With r2SCAN+U+rVV10, we obtain for quadruple perovskite NdCu3Fe4O12 (remark: 4f moments left out) a maximum on-site magnetic moment of 3.90 μ_B, a magnetisation μ$_{0M}$ of 0.00 T and a FM stabilisation energy against the most favourable competing order of -195 meV per magnetic atom. With r2SCAN, we obtain for Sc$_6$O (space group #162) a maximum on-site magnetic moment of 0.19 μ_B, a magnetisation μ$_{0M}$ of 0.00 T, an abs((N_↑ − N_↓)/(N_↑ + N_↓)) at E$_F$ of 0.00 % and a FM stabilisation energy against the most favourable competing order of -4 meV per magnetic atom. With r2SCAN, we obtain for ScHfSn (space group #194) a maximum on-site magnetic moment of 0.26 μ_B, a magnetisation μ$_{0M}$ of 0.11 T, an abs((N_↑ − N_↓)/(N_↑ + N_↓)) at E$_F$ of 17 % and a FM stabilisation energy against the most favourable competing order of 5 meV per magnetic atom. With r2SCAN+rVV10, we obtain for vanadium metal (V) (space group #223) (remark: the magnetic order is undecided) a maximum on-site magnetic moment of 0.47 μ_B, a magnetisation μ$_{0M}$ of 0.00 T, an abs((N_↑ − N_↓)/(N_↑ + N_↓)) at E$_F$ of 0.00 % and a FM stabilisation energy against the most favourable competing order of -3 meV per magnetic atom.